DFT results

crystal; system; method; remark; result
shorted capacitor of monoclinic (P21/c) HfO2 (001) between RuAl(110) electrodes; 8 cation planes thick, clamped to the polar phase's lattice, twofold axis a along the polar phase's long axis, CsCl-type RuAl strained to fit the film, abrupt single-domain model; PBEsol on r²SCAN+rVV10 geometries; not checked against measurements; "relative energy E_rel (reference: same electrode/film/electrode stack with a polar film) -49 meV per formula unit; contribution of both interfaces and the field to the energy difference from the polar capacitor 0.04 J/m²"
HfO2(100) thin-film capacitor (tetragonal P42/nmc phase, Ru(0001) electrodes, short-circuited); 8 cation planes thick, clamped to the polar phase's lattice, pseudocubic indices, fourfold axis in the plane along the polar phase's long axis, hcp Ru strained to fit the film, abrupt single-domain model; PBEsol with a finer k-mesh on r²SCAN+rVV10 geometries; "not checked against measurements; the electrode is strained by up to 6.4%; the film's middle turned polar"; relative energy E_rel (reference: same electrode/film/electrode stack with a polar film) 65 meV per formula unit